Simulation summary

| formula | symmetry | system | functional | remark | result |
|---|---|---|---|---|---|
| lithium strontium tantalum oxide (Li6Sr3Ta2O11) | Pmma, #51 | - | r2SCAN | without LO-TO splitting | highest zone-center phonon 805 cm⁻¹ |
| β-Tm2Si2O7 | - | 600 K | r2SCAN | - | frequency below which heat is carried (50%) 60 cm-1; frequency below which heat is carried (90%) 331 cm-1 |